Simulation summary

Crystal & Functional & Remark & Thermochemical threshold at 0 K [eV] \\
\hline
dissociative electron attachment to gas-phase ScCl₃(AsH₃) yielding Cl⁻ and ScCl₂(AsH₃) & PBE0-D3(BJ)//ωB97X-D3(BJ) & not checked against measurements & 1.68 \\
gas-phase dissociative electron attachment e⁻ + AlHMeCl → AlHCl⁻ + CH3 & ωB97M-V//ωB97X-D3(BJ) & not checked against measurements & 1.97 \\
ion-pair dissociation of gaseous Ta(NH₂) into Ta⁺ and NH₂⁻ by electron impact & PBE0-D3(BJ)//ωB97X-D3(BJ) & not checked against measurements; an atom's spin-orbit lowering may be too small & 10.84 \\
gas-phase DI channel e⁻ + RuHCl₂ → 2e⁻ + RuHCl⁺ + Cl & ωB97M-V//ωB97X-D3(BJ) & not checked against measurements & 12.29 \\
gas-phase ion-pair dissociation e⁻ + ZrCl(OH)₂ → Zr(OH)₂⁺ + Cl⁻ + e⁻ & CCSD(T)//ωB97X-D3(BJ) & not checked against measurements & 8.11 \\
gas-phase ion-pair formation e⁻ + Si(GeH3)(OMe)3 → Si(OMe)3⁺ + GeH3⁻ + e⁻ & B2GP-PLYP-D3(BJ)//ωB97X-D3(BJ) & not checked against measurements & 7.79 \\
gas-phase dissociative electron attachment e⁻ + Ga(C5Me5)Me2 → Ga(C5Me5)Me + CH3⁻ & ωB97M-V//ωB97X-D3(BJ) & not checked against measurements & 2.97 \\
dissociative electron attachment to gas-phase TeOF₄ yielding F⁻ and TeOF₃ & r2SCAN-D4//ωB97X-D3(BJ) & not checked against measurements & -0.15 \\